VPt$_{2}$Ag (space group P4/mmm) | r²SCAN | field gradient Vzz (Pt) 13.1 ×10²¹ V/m² | field gradient's asymmetry (Pt) 0.27
double perovskite Ba$_{2}$MgWO$_{6}$, Ba$_\text{Mg}$, in the growth environment that most promotes this defect | r²SCAN with HSE06 band edges | formation energy with Fermi level in mid gap 3.54 eV
Sr2BiIn3O8 (space group R3m) | r²SCAN | hole polaron mass 3.6 m_e
La$_{3}$IrAl$_{3}$Si$_{2}$ (space group P$\bar{6}$2m) | r²SCAN | quadrupole coupling size (Ir) 18.0 MHz | highest NQR line (Ir) 9.02 MHz
MgP$_{3}$O$_{9}$ (space group Cc) | r²SCAN shifted to the HSE06 gap | direct absorption at 589 nm 12 per μm
Li$_{2}$Sb (space group P$\bar{6}$2c) | HSE06 with spin–orbit coupling | undoped Seebeck coefficient (300 K) 2 μV/K
Eu$_{3}$SbO$_{6}$ (space group R$\bar{3}$) | HSE | calculated band gap 0.14 eV
Ca$_{6}$N$_{3}$Se (space group P2$_{1}$/m) | r²SCAN | nearest neighbours (Ca–N) 2.35 Å | nearest neighbours (Ca–Se) 3.00 Å
MgFeAl$_{4}$ (space group Pmma) | r²SCAN with spin–orbit coupling | orbital moments (spins along b, Fe) 0.032 μB | orbital moments (spins along c, Fe) 0.024 μB
CdIn$_{5}$Ga$_{4}$ (space group P4/mmm) | r²SCAN | width of hyperbolic range 0.00 eV
Ba$_{8}$Pd$_{5}$Au (space group I$\bar{4}$) | r²SCAN | field gradient Vzz (Au) -12.5 ×10²¹ V/m² | field gradient's asymmetry (Au) 0.00 | quadrupole coupling size (Au) 165 MHz | highest NQR line (Au) 82.4 MHz
K4AuI3 (space group Cmmm) | r²SCAN+rVV10 | field gradient Vzz (Au) -0.73 ×10²¹ V/m² | field gradient's asymmetry (Au) 0.95 | quadrupole coupling size (Au) 9.62 MHz | highest NQR line (Au) 5.48 MHz
BaAu$_{2}$Ge$_{2}$ (space group I4/mmm), 197Au Mössbauer spectrum | r²SCAN | quadrupole splitting (Au) 0.32 mm/s | field gradient Vzz (Au) 3.02 ×10²¹ V/m² | field gradient's asymmetry (Au) 0.00
P63/mmc RhTe(10-10) on Ima2 Sr2In2O5(100) | r²SCAN+rVV10 | interface dipole 2.63 eV
monoclinic NbSe$_{3}$(001)/tetragonal ZnSnAs$_{2}$(110) | r²SCAN+rVV10 (remark: this method failed a lab check: work of separation) | work of separation 0.40 J/m²
CaCu$_{2}$S$_{2}$ (space group P$\bar{3}$m1) | GW (G₀W₀@r²SCAN) | calculated least direct gap 2.46 eV | calculated band gap with spin-orbit coupling 2.45 eV | calculated least direct gap with spin-orbit coupling 2.45 eV